Computed values

C26H16 (P-1, #2), at 2 GPa by vdW-DF2 -> wavenumber of the lowest-lying optical phonon at the Brillouin zone centre (negative if imaginary) 53.75 cm^-1
In4AlP3Bi2 (I-4m2, #119) by MACE-MPA-0 (machine-learned potential) -> wavenumber of the lowest-lying optical phonon at the Brillouin zone centre (negative if imaginary) 38.11 cm^-1
Y2Ni3SnGe4 (P-4m2) by MACE-MPA-0 (machine-learned potential) -> wavenumber of the lowest-lying optical phonon at the Brillouin zone centre (negative if imaginary) 26.43 cm^-1
Y6Rh2Al5GaGe4 (Amm2, #38) by SevenNet-l3i5 (machine-learned potential) -> wavenumber of the lowest-lying optical phonon at the Brillouin zone centre (negative if imaginary) 90.41 cm^-1
CoPtCu2Al4 (P4mm, #99) by r2SCAN (remark: doubtful: it relaxed to a cell whose proportions differ from the given one's by over 8%) -> wavenumber of the lowest-lying optical phonon at the Brillouin zone centre (negative if imaginary) 81.23 cm^-1
Mg3RuPd2InGa2 (Amm2, #38) by PET-MAD-S 1.6 (machine-learned potential) -> wavenumber of the lowest-lying optical phonon at the Brillouin zone centre (negative if imaginary) 85.09 cm^-1
CoIn3Ni4 (P4/mmm, #123) by PET-OMat-S (machine-learned potential) -> wavenumber of the lowest-lying optical phonon at the Brillouin zone centre (negative if imaginary) 69.06 cm^-1
Na2Ga2GeSn (P-6m2, #187) by PBEsol+SOC -> wavenumber of the lowest-lying optical phonon at the Brillouin zone centre (negative if imaginary) -68.33 cm^-1
Cr3W6Re2 (C2/m, #12) by PET-OMat-S (machine-learned potential) -> wavenumber of the lowest-lying optical phonon at the Brillouin zone centre (negative if imaginary) 55.83 cm^-1
KNaZn3O4 (Cm, #8) by MACE-MPA-0 (machine-learned potential) -> wavenumber of the lowest-lying optical phonon at the Brillouin zone centre (negative if imaginary) 86.21 cm^-1
MgInSnAs (P4mm, #99) by SevenNet-l3i5 (machine-learned potential) -> wavenumber of the lowest-lying optical phonon at the Brillouin zone centre (negative if imaginary) 23.44 cm^-1
AuSb2 (Fm-3m) by r2SCAN+D4 -> wavenumber of the lowest-lying optical phonon at the Brillouin zone centre (negative if imaginary) 77.43 cm^-1
C2N2O6S2 (C2/c, #15) by r2SCAN+D3(BJ) -> wavenumber of the lowest-lying optical phonon at the Brillouin zone centre (negative if imaginary) 47.41 cm^-1
Ni7Au2 (P-31m, #162) by MACE-MPA-0 (machine-learned potential) -> wavenumber of the lowest-lying optical phonon at the Brillouin zone centre (negative if imaginary) 62.93 cm^-1
C9H9ClO3 (P2_1, #4), at 1 GPa by r2SCAN+D3(BJ) -> wavenumber of the lowest-lying optical phonon at the Brillouin zone centre (negative if imaginary) 32.38 cm^-1
Al4GeSb2Se (I-42m, #121) by PET-MAD-S 1.6 (machine-learned potential) -> wavenumber of the lowest-lying optical phonon at the Brillouin zone centre (negative if imaginary) 76.36 cm^-1